Crystal; System; Method; Clamped-ion piezoelectric coefficient e33 [C/m2]; Internal-relaxation part of the piezoelectric stress coefficient e33 [C/m2]; Clamped-ion elastic constant C33 [GPa]
wurtzite GaN containing 8.33 at.% yttrium relative to total cations; (0001) layer biaxially strained by -3%, one quasi-random Ga44Y4N48 structure, one polar domain; r2SCAN+rVV10; -0.99; 1.59; 472
wurtzite AlN containing 16.7 at.% lanthanum relative to total cations; unstressed single-domain crystal, disorder represented by a single Al40La8N48 quasirandom cell; r2SCAN+rVV10; -0.64; 1.81; 400